| Formula | Space group | System | Functional | Remark | Result |
|---|---|---|---|---|---|
| bare W(110) | - | tricarbonyl(trimethylenemethane)ruthenium adsorbed on a full inhibitor layer of acetylacetone (enol) (bound by Hacac → C5H7O2* + ½ H2; 2.7 per nm²), less one molecule per cell,, 1.48 nm² cell | transition-state theory on optB88-vdW//r²SCAN+rVV10 | not checked against measurements; with estimated vibrations | Arrhenius activation energy of molecular desorption (250 °C) 4.26 eV; log10 of the rate constant of molecular desorption in s⁻¹ (150 °C) -30.5; log10 of the rate constant of molecular desorption in s⁻¹ (250 °C) -20.7; log10 of the rate constant of molecular desorption in s⁻¹ (350 °C) -14.2 |
| interstitial hydrogen in low-density amorphous InGaZnO4 (5.24 g/cm³) | - | 168-atom sample no. 2, Fermi level at the conduction band minimum, against ½H2 | DFT (r2SCAN) | a learned potential made the glass; the activation energy is too high, to judge by measurements | lowest formation energy plus long-range migration barrier (charge +1) 0.17 eV |
| elemental ruthenium (Ru) | #194 | step along [1-210] (that of faces tilted towards (10-10)) on the (10-11) surface, unreconstructed, terrace ending in a close pair of planes, one layer high, from the vicinal (30-32) surface with terraces 13.4 Å wide, second lowest-energy edge termination in PBEsol, whose least coordinated atom is Ru with 6 neighbours, mean over the Ru atoms with 8 neighbours within 3.15 Å | DFT-PBEsol | - | outward displacement from the bulk site (normal to the vicinal surface) -0.11 Å; mean change in its bond lengths from the bulk -1.6 %; centre of its occupied d states (relative to the Fermi level) -2.63 eV |
| beta-gallium sesquioxide | - | complex formed by N at the O position and C at the O position, charge 0, spin 1/2, on the O site with 3 Ga at a mean 1.87 Å and the O site with 3 Ga at a mean 1.87 Å, about Cs symmetry, nucleus: Ga with 3 O at 1.83 to 1.84 Å and 1 N at 1.97 Å, 2.75 Å from the atom with the most spin, mean of 2 alike | hybrid DFT (HSE06) | this charge is never the stable one; the isotropic part lacks core polarization | isotropic ⁶⁹Ga hyperfine coupling a 174 MHz; axial ⁶⁹Ga hyperfine coupling b (A∥ = a + 2b) 12.0 MHz |